Calculated properties

r²SCAN run on SrV2O6 (Pnma) finished: lattice thermal conductivity in r2SCAN at 300 K in the best direction = 6.58 W/(m K)
r²SCAN run on orthorhombic LaScO₃ finished: lattice thermal conductivity in r2SCAN at 300 K in the best direction = 5.55 W/(m K)
r²SCAN run on Al₂WO₆ (P4₂/mnm, tetragonal), temperature: 300 finished: lattice thermal conductivity in r2SCAN at 300 K in the best direction = 14.58 W/(m K), mean lattice thermal conductivity with one isotope of each element at 300 K by the Boltzmann equation in r2SCAN = 13.94 W/(m K), share of the heat-carrying phonons' scattering that is by four-phonon collisions at 300 K by the Boltzmann equation in r2SCAN = 3.4 %, free path beyond which half of the heat is carried at 300 K by the Boltzmann equation in r2SCAN = 62.4 nm, lattice thermal conductivity along a at 300 K by the Boltzmann equation in r2SCAN = 14.58 W/(m K), lattice thermal conductivity along b at 300 K by the Boltzmann equation in r2SCAN = 14.58 W/(m K)
r²SCAN run on Ca₃Ga₂N₄ (C2/c, monoclinic) finished: lattice thermal conductivity in r2SCAN at 300 K in the best direction = 5.68 W/(m K)
r²SCAN run on Sr3Ga3TaSi2O14 (P321) finished: lattice thermal conductivity in r2SCAN at 300 K in the best direction = 2.31 W/(m K)
r²SCAN run on Ca2Si5N8 (Cc) finished: lattice thermal conductivity in r2SCAN at 300 K in the best direction = 7.54 W/(m K)
r²SCAN run on GaAl3N4 (Pmn21), temperature: 300 finished: lattice thermal conductivity in r2SCAN at 300 K in the best direction = 127.17 W/(m K), mean lattice thermal conductivity with one isotope of each element at 300 K by the Boltzmann equation in r2SCAN = 124.09 W/(m K), share of the heat-carrying phonons' scattering that is by four-phonon collisions at 300 K by the Boltzmann equation in r2SCAN = 2.0 %, free path beyond which half of the heat is carried at 300 K by the Boltzmann equation in r2SCAN = 544.6 nm, lattice thermal conductivity along a at 300 K by the Boltzmann equation in r2SCAN = 122.64 W/(m K), lattice thermal conductivity along b at 300 K by the Boltzmann equation in r2SCAN = 109.26 W/(m K)
r²SCAN run on Sr-åkermanite (Sr₂MgSi₂O₇) finished: lattice thermal conductivity in r2SCAN at 300 K in the best direction = 3.17 W/(m K)
r²SCAN run on BiSc₃(BO₃)₄ (R3, rhombohedral), temperature: 300 finished: lattice thermal conductivity in r2SCAN at 300 K in the best direction = 3.59 W/(m K), mean lattice thermal conductivity with one isotope of each element at 300 K by the Boltzmann equation in r2SCAN = 3.45 W/(m K), share of the heat-carrying phonons' scattering that is by four-phonon collisions at 300 K by the Boltzmann equation in r2SCAN = 12.7 %, free path beyond which half of the heat is carried at 300 K by the Boltzmann equation in r2SCAN = 7.8 nm, lattice thermal conductivity along a at 300 K by the Boltzmann equation in r2SCAN = 3.33 W/(m K), lattice thermal conductivity along b at 300 K by the Boltzmann equation in r2SCAN = 3.33 W/(m K)
r²SCAN run on MgHg₂Te₃ (Cc, monoclinic) finished: lattice thermal conductivity in r2SCAN at 300 K in the best direction = 0.625 W/(m K)
r²SCAN run on α-Mg₂V₂O₇ (P2₁/c, monoclinic) finished: lattice thermal conductivity in r2SCAN at 300 K in the best direction = 7.38 W/(m K)
r²SCAN run on BaLaGaO₄ (P2₁2₁2₁, orthorhombic) finished: lattice thermal conductivity in r2SCAN at 300 K in the best direction = 2.07 W/(m K)
r²SCAN run on InAl₃N₄ (Cm, monoclinic) finished: lattice thermal conductivity in r2SCAN at 300 K in the best direction = 109.28 W/(m K)